Formula & System & Theory & Remark & Result \\
\hline
α-cristobalite SiO$_{2}$(101) with a single-silanol density of 4.9 nm⁻² & reaction O-AlH2(NMe3)* + H2O → O-AlH(OH)(NMe3)* + H2 (co-reactant's ligand exchange; following O-H* + AlH3(NMe3) → O-AlH2(NMe3)* + H2; the grafted Al is bonded to one O of the surface), lateral cell size 1.63 nm² & rev-vdW-DF2//r2SCAN+rVV10 & not checked against measurements & reactant adsorption energy (negative if bound) -0.75 eV; reaction energy from separated reactants to separated products -1.49 eV; reaction energy ΔE$_{r}$ before product desorption, referenced to the separated reactants -1.57 eV; desorption energy of the gas-phase product 0.08 eV \\
Ge(111) with one F on each top Ge atom & etch step (*Ge)3GeF + MeOH(g) → (*Ge)3Ge(OCH3) + HF(g) (MeOH replacing F), A = 1.25 nm² per surface cell & HSE06-D3(BJ)//r2SCAN+rVV10 & not checked against measurements & adsorption energy before reaction (negative if bound) -0.55 eV; reaction energy from the separated reactants to the separated products -0.09 eV; ΔE from separated reactants to adsorbed products, prior to desorption -0.45 eV; product desorption energy 0.36 eV \\